Computed values

Compound & Space group & Case & Method & Result \\
\hline
Nb2W2STe7 & No. 156 & antimony at the sulfur position, 1/4 substitution & OFR2 & density of states within about 0.4 eV of the Fermi energy 0.523 states/eV per atom \\
Ba-Bi compound BaBi3 & No. 12 & - & LDA & density of states within about 0.4 eV of the Fermi energy 0.326 states/eV per atom \\
Mg2LaSi2 (magnesium lanthanum silicide) & No. 123 & - & r2SCAN+SOC & density of states within about 0.4 eV of the Fermi energy 0.318 states/eV per atom \\
Hf5Si3 (hafnium silicide) & No. 193 & indium at the silicon position, 1/12 substitution & mBEEF & density of states within about 0.4 eV of the Fermi energy 0.462 states/eV per atom \\
luzonite (Cu3AsS4) & - & germanium at the arsenic position, 1/4 substitution & r2SCAN & density of states within about 0.4 eV of the Fermi energy 0.315 states/eV per atom \\
Y4AsSe3 & No. 221 & neutral arsenic interstitial, supercell size: 32 atoms & HSE06 & density of states within about 0.4 eV of the Fermi energy 0.316 states/eV per atom \\
Ti2IrPdCu2Al2 & No. 115 & gold at the palladium position, 1/4 substitution & vdW-DF2 & density of states within about 0.4 eV of the Fermi energy 0.535 states/eV per atom \\
Ca-Mg-La compound CaMg5La2 & No. 12 & neutral antisite lanthanum on the calcium sublattice, supercell size: 32 atoms & r2SCAN & density of states within about 0.4 eV of the Fermi energy 0.787 states/eV per atom \\
Sc3GeN2 & No. 194 & oxygen at the nitrogen position, 1/12 substitution & r2SCAN & density of states within about 0.4 eV of the Fermi energy 0.219 states/eV per atom \\
corundum-type vanadium sesquioxide & - & silver at the vanadium position, 1/16 substitution & r2SCAN & density of states within about 0.4 eV of the Fermi energy 0.413 states/eV per atom; spin polarization near the Fermi level 99.53 %; cell spin magnetic moment 28 μB; maximum site-projected spin moment 1.699 μB \\
Hf-Pt compound Hf3Pt & No. 223 & - & BEEF-vdW & density of states within about 0.4 eV of the Fermi energy 1.100 states/eV per atom \\
Ca-Ta-Nb-Ru compound CaTaNbRu3 & No. 139 & - & HSE06 & density of states within about 0.4 eV of the Fermi energy 0.333 states/eV per atom; isotropic shear modulus μ (Hill approximation) 91.66 GPa; aggregate Young's modulus Y (VRH) 229.2 GPa; highest Γ-point phonon frequency of the simulation cell 269.4 cm^-1; Poisson's ratio (Voigt–Reuss–Hill average) 0.250; vL (polycrystal) 5.250 km/s \\
Ru3CoAgAl5 & Cm & neutral Ru vacancy (next to 1 Ag, 7 Al, 2 Co and 4 Ru), 30-atom cell & HSE06 & density of states within about 0.4 eV of the Fermi energy 0.246 states/eV per atom; spin polarization near the Fermi level -2.17 %; cell spin magnetic moment 8.19 μB; maximum site-projected spin moment 2.465 μB \\
Ni & Fm-3m & W substituting for Ni, 6.25% W & rMS-RPBEl & density of states within about 0.4 eV of the Fermi energy 1.157 states/eV per atom; spin polarization near the Fermi level -59.45 %; cell spin magnetic moment 7.363 μB; maximum site-projected spin moment 0.766 μB \\
CoTl2GeO6 & R3 & Pb substituting for Ge, 1 in 4 & HISS & density of states within about 0.4 eV of the Fermi energy 0.000 states/eV per atom; cell spin magnetic moment 12 μB; maximum site-projected spin moment 2.717 μB \\
Fe-Co-Ni compound Fe4Co3Ni9 & No. 115 & palladium at the nickel position (site 3 of 5), doped with 11.1% palladium & r2SCAN+rVV10 & density of states within about 0.4 eV of the Fermi energy 0.581 states/eV per atom; spin polarization near the Fermi level -51.48 %; cell spin magnetic moment 23.28 μB; maximum site-projected spin moment 3.265 μB \\
Ta-In compound Ta3In & No. 123 & - & HSE06 & density of states within about 0.4 eV of the Fermi energy 0.426 states/eV per atom \\
La2SeSTe4 & - & free-standing 2D crystal & r2SCAN & density of states within about 0.4 eV of the Fermi energy 0.166 states/eV per atom \\
W2Sn2S7Se & No. 8 & neutral sulfur-site vacancy (site 5 of 5), supercell size: 36 atoms & HSE03 & density of states within about 0.4 eV of the Fermi energy 0.204 states/eV per atom \\
KOsOBr4 & - & free-standing 2D crystal & optB86b-vdW & density of states within about 0.4 eV of the Fermi energy 0.721 states/eV per atom \\
Y5HfN6 (yttrium hafnium nitride) & No. 12 & - & r2SCAN+D3(BJ)-ATM & density of states within about 0.4 eV of the Fermi energy 0.124 states/eV per atom \\
Ta-Nb compound Ta6Nb5 & No. 12 & neutral tantalum-site vacancy (site 3 of 3), supercell size: 33 atoms & r2SCAN+SOC & density of states within about 0.4 eV of the Fermi energy 1.270 states/eV per atom \\
La-Y-In compound LaYIn6 & No. 123 & potassium at the lanthanum position, 1/4 substitution & PBEsol & density of states within about 0.4 eV of the Fermi energy 0.473 states/eV per atom \\
Rh2Co5RuNi4 & Cm & - & SOGGA & density of states within about 0.4 eV of the Fermi energy 1.295 states/eV per atom; spin polarization near the Fermi level -28.25 %; maximum site-projected spin moment 1.774 μB \\
Sr-Pt compound SrPt3 & No. 166 & neutral oxygen in an interstitial position, supercell size: 36 atoms & r2SCAN & density of states within about 0.4 eV of the Fermi energy 0.523 states/eV per atom \\
Rh-Sn compound Rh3Sn7 & No. 229 & neutral antisite rhodium on the tin sublattice (7-fold site), supercell size: 40 atoms & OFR2 & density of states within about 0.4 eV of the Fermi energy 0.394 states/eV per atom \\
Ti-Ta-Al compound Ti2TaAl3 & No. 65 & neutral titanium-site vacancy, supercell size: 36 atoms & HSE06 & density of states within about 0.4 eV of the Fermi energy 0.520 states/eV per atom \\
Ba-Sr-In-Ga compound Ba4SrInGa5 & No. 187 & - & SG4 & density of states within about 0.4 eV of the Fermi energy 0.591 states/eV per atom \\
In5Ga2Te5Se2 & No. 8 & bismuth at the indium position (site 4 of 5), 1/15 substitution & PBEsol & density of states within about 0.4 eV of the Fermi energy 0.415 states/eV per atom \\
Eu-In compound EuIn2 & No. 74 & - & PBEsol & density of states within about 0.4 eV of the Fermi energy 2.120 states/eV per atom; spin polarization near the Fermi level 82.25 %; maximum site-projected spin moment 6.929 μB \\
Sn4S3SeTe4 & Cm & neutral Se vacancy, 48-atom cell & r2SCAN & density of states within about 0.4 eV of the Fermi energy 0.238 states/eV per atom \\
Ba-Rh compound Ba2Rh & No. 164 & neutral rhodium-site vacancy (site 2 of 2), supercell size: 36 atoms & PBEsol & density of states within about 0.4 eV of the Fermi energy 0.677 states/eV per atom \\